With r²SCAN, we obtain for Ta4NiGa (space group I422) an unscreened plasma energy of the conduction electrons of 3.16 eV, a lowest volume plasmon energy Ep of 20.21 eV, a percentage of solar radiation absorbed by an opaque slab of 43 %, a light transmittance τv of a 10 nm layer of 24 %, a hyperbolic bandwidth of 0.00 eV and an average interband ε₂ between 800 and 2500 nm of 44.
Calculations on Y3PtAl3Si2 (space group No. 189) with r²SCAN yield an unscreened plasma energy of the conduction electrons of 3.22 eV, a minimum unscreened ħω_p over polarizations of 2.87 eV, a lowest volume plasmon energy Ep of 15.21 eV, a percentage of solar radiation absorbed by an opaque slab of 50 %, a light transmittance τv of a 10 nm layer of 21 % and a hyperbolic bandwidth of 0.00 eV.
With r²SCAN, we obtain for La2Pt2Cu (space group No. 71) an unscreened plasma energy of the conduction electrons of 3.78 eV, a minimum unscreened ħω_p over polarizations of 3.27 eV, a lowest volume plasmon energy Ep of 11.83 eV, a percentage of solar radiation absorbed by an opaque slab of 46 %, a light transmittance τv of a 10 nm layer of 30 % and a hyperbolic bandwidth of 0.00 eV.
With r²SCAN, we obtain for SrTiGe3 (space group No. 194) an unscreened plasma energy of the conduction electrons of 2.19 eV, a minimum unscreened ħω_p over polarizations of 2.09 eV, a lowest volume plasmon energy Ep of 15.19 eV, a percentage of solar radiation absorbed by an opaque slab of 48 %, a light transmittance τv of a 10 nm layer of 24 % and a hyperbolic bandwidth of 0.00 eV.
With r²SCAN, we obtain for Ca3PtGa3Si2 (space group No. 189) an unscreened plasma energy of the conduction electrons of 3.42 eV, a minimum unscreened ħω_p over polarizations of 2.88 eV, a lowest volume plasmon energy Ep of 13.94 eV, a percentage of solar radiation absorbed by an opaque slab of 47 %, a light transmittance τv of a 10 nm layer of 19 % and a hyperbolic bandwidth of 0.00 eV.
With r²SCAN, we obtain for Sc2ZnN (space group No. 63) an unscreened plasma energy of the conduction electrons of 2.91 eV, a minimum unscreened ħω_p over polarizations of 1.37 eV, a lowest volume plasmon energy Ep of 13.25 eV, a percentage of solar radiation absorbed by an opaque slab of 50 %, a light transmittance τv of a 10 nm layer of 36 % and a hyperbolic bandwidth of 0.00 eV.
With r2SCAN+rVV10, we obtain for Au4SnBi2Sb (space group No. 139) an unscreened plasma energy of the conduction electrons of 8.28 eV, a minimum unscreened ħω_p over polarizations of 7.35 eV, a lowest volume plasmon energy Ep of 9.73 eV, a localised surface plasmon Q factor (−ε1/ε2) for 633 nm light of 1.2, a percentage of solar radiation absorbed by an opaque slab of 15 % and a light transmittance τv of a 10 nm layer of 14 %.
With r²SCAN, we obtain for Sc4Rh2PdAu (space group R-3m) an unscreened plasma energy of the conduction electrons of 5.99 eV, a lowest volume plasmon energy Ep of 11.89 eV, a localised surface plasmon Q factor (−ε1/ε2) for 633 nm light of 0.71, a percentage of solar radiation absorbed by an opaque slab of 38 %, a light transmittance τv of a 10 nm layer of 54 % and a hyperbolic bandwidth of 0.00 eV.
Calculations on MgInBi2 (space group No. 123) with r2SCAN+rVV10 yield an unscreened plasma energy of the conduction electrons of 7.38 eV, a minimum unscreened ħω_p over polarizations of 5.87 eV, a lowest volume plasmon energy Ep of 11.90 eV, a localised surface plasmon Q factor (−ε1/ε2) for 633 nm light of 0.61, a percentage of solar radiation absorbed by an opaque slab of 27 % and a light transmittance τv of a 10 nm layer of 15 %.
Calculations on ScHfZnAl (space group No. 216) with r²SCAN yield an unscreened plasma energy of the conduction electrons of 2.86 eV, a lowest volume plasmon energy Ep of 5.38 eV, a localised surface plasmon Q factor (−ε1/ε2) for 633 nm light of 0.03, a percentage of solar radiation absorbed by an opaque slab of 43 %, a light transmittance τv of a 10 nm layer of 21 % and an average interband ε₂ between 800 and 2500 nm of 32.
Calculations on Ti2MnIr2AgAl2 (space group No. 115) with r²SCAN yield an unscreened plasma energy of the conduction electrons of 3.12 eV, a lowest volume plasmon energy Ep of 18.15 eV, a percentage of solar radiation absorbed by an opaque slab of 49 %, a light transmittance τv of a 10 nm layer of 16 %, a hyperbolic bandwidth of 0.00 eV and an average interband ε₂ between 800 and 2500 nm of 23.
With r²SCAN, we obtain for BaPd4Sn12 (space group Im-3) an unscreened plasma energy of the conduction electrons of 3.18 eV, a lowest volume plasmon energy Ep of 12.88 eV, a localised surface plasmon Q factor (−ε1/ε2) for 633 nm light of 0.31, a percentage of solar radiation absorbed by an opaque slab of 31 %, a light transmittance τv of a 10 nm layer of 17 % and an average interband ε₂ between 800 and 2500 nm of 66.